Calculated properties

## VMo8 [I4/mmm], (110) surface, 13.2 Å film
SevenNet-0 (machine-learned potential) results
surface formation energy: 2.45 J m-2

## orthorhombic AlY2 [Pnma], (001) slab, film thickness 9.4 Å
PET-OMat-S (machine-learned potential) results
surface formation energy: 1.15 J m-2

## TaMo3C2N2 [P-6m2], (11-20) surface, 4.3 Å film
optB88-vdW results
remark: doubtful: it includes the strain energy of another functional's geometry
surface formation energy: 3.20 J m-2

## trigonal Au4Mg3Y2 [P-3m1], (10-10) slab, film thickness 8.2 Å
HSE results
remark: doubtful: it includes the strain energy of another functional's geometry
surface formation energy: 1.03 J m-2

## hexagonal Ge2Mo [P6222], (0001) slab, film thickness 9.0 Å
TPSS results
remark: doubtful: it includes the strain energy of another functional's geometry
surface formation energy: 1.58 J m-2

## CHf2Tl MAX phase, (10-10) slab, film thickness 8.6 Å
r²SCAN results
surface formation energy: 2.38 J m-2

## tetragonal FeRh4 [I4/mmm], (101) slab, film thickness 7.9 Å
HSE results
remark: not the ground state; doubtful: it includes the strain energy of another functional's geometry
surface formation energy: 2.29 J m-2

## Mg3RhAl3Si2 [P-62m], (10-10) surface, 5.8 Å film
HISS results
remark: doubtful: it includes the strain energy of another functional's geometry
surface formation energy: 1.15 J m-2